We ran GGA-PBE on cubic OsPa in Pm-3m and found that its crystallographic density Dx is 17.13 g/cm³, its ΔE vs. competing phases is 120 meV per atom, its cohesive energy is 7.85 eV/atom and its DOS at EF is 1.60 per eV per atom.
We ran r²SCAN on cubic La8Sb7 in Fm-3m and found that its crystallographic density Dx is 5.88 g/cm³, its cohesive energy is 4.67 eV/atom and its DOS at EF is 0.54 per eV per atom.
When orthorhombic PtLaCa2 in Pnma is calculated with GGA-PBE, the crystallographic density Dx is 5.43 g/cm³, the ΔE vs. competing phases is 33 meV per atom, the cohesive energy is 3.99 eV/atom and the DOS at EF is 1.23 per eV per atom.
We ran r²SCAN on orthorhombic Pd5Y3 in Cmcm and found that its crystallographic density Dx is 8.44 g/cm³, its ΔE vs. competing phases is -12 meV per atom, its cohesive energy is 5.04 eV/atom and its DOS at EF is 0.35 per eV per atom.
We ran r2SCAN+rVV10 on NaYCl4 in P3 and found that its crystallographic density Dx is 3.23 g/cm³, its ΔE vs. competing phases is 20 meV per atom and its cohesive energy is 4.29 eV/atom.
We ran r²SCAN on tetragonal Pt3LaB in P4mm and found that its crystallographic density Dx is 14.57 g/cm³, its ΔE vs. competing phases is -47 meV per atom, its cohesive energy is 6.40 eV/atom and its DOS at EF is 0.11 per eV per atom.
In experiments on Ca3Al2As4 (C2/c), the density is 3.71 g/cm³ (X-ray density, X-ray diffraction). We ran r²SCAN on Ca3Al2As4 in C2/c and found that its crystallographic density Dx is 3.61 g/cm³, its ΔE vs. competing phases is -23 meV per atom and its cohesive energy is 3.92 eV/atom.
Measurements on AlAsO4 (trigonal, P3121) find a density of 3.25 g/cm³ (298 K). When orthorhombic AlAsO4 (aluminum arsenate) in Pnma is calculated with GGA-PBEsol, the crystallographic density Dx is 4.33 g/cm³.